Computed values

crystal, system, method, remark, vertical position of the mobile cation relative to the layer centre (positive up) [Å]
single-layer CuAlP2S6 with the CuInP2S6 structure, "relaxed from a polar start, dipole up", r2SCAN+rVV10, this method missed its lab check; another form is lower than the polar one, 1.255
single-layer AgGaP2Se6 with the CuInP2S6 structure, energy-minimized from a polar starting model, r2SCAN+rVV10, this method missed its lab check; it has no polar well, 0.000